1. tetragonal Ca2Au2Pb in P4/mbm, No. 127, (1 0 0) surface, 7.9 Å thick: r²SCAN work function φ 3.19 eV
2. corundum-type titanium(III) oxide in R-3c, No. 167, (0001) surface, 9.3 Å thick: PBE work function φ 2.50 eV [lab value: Ti2O3 (R-3c): work function 3.9 eV (single crystal, (10-12) face, UHV cleaved)]
3. rhombohedral Si5CGe4 in R3m, No. 160, (11-20) surface, 7.5 Å thick: PBEsol work function φ 4.90 eV
4. hexagonal FeCo2 in P-6m2, No. 187, (11-20) surface, 4.9 Å thick: PBEsol work function φ 4.39 eV